Computed values

Within DFT (PBE), IGZO (No. 160) ((0001) biaxial strain, ε_∥ = +2.4%, ε_⊥ = 0) is found to have a ⟨d_NN⟩ of 2.038 angstrom, a d_min(In–first shell) of 2.251 angstrom and a maximum first-shell bond length around indium of 2.257 angstrom.

Within DFT (PBEsol), ZrTi2N3 (No. 164) ((10-10) biaxial strain, ε_∥ = +3%, ε_⊥ = 0) is found to have a ⟨d_NN⟩ of 2.167 angstrom, a d_min(N–first shell) of 2.147 angstrom and a maximum first-shell bond length around nitrogen of 2.289 angstrom.

Within DFT (PBEsol), KCo2Mg9 (No. 191) (cell parameters taken from KCo2In9) is found to have a ⟨d_NN⟩ of 2.726 angstrom and an average first-shell bond length around the Mg site of 2.973 angstrom.

Within DFT (PBEsol), WMo2N3 (No. 164) ((0001) biaxial strain, ε_∥ = +1.6%, ε_⊥ = 0) is found to have a ⟨d_NN⟩ of 2.178 angstrom, a d_min(Mo–first shell) of 2.172 angstrom and a maximum first-shell bond length around molybdenum of 2.203 angstrom.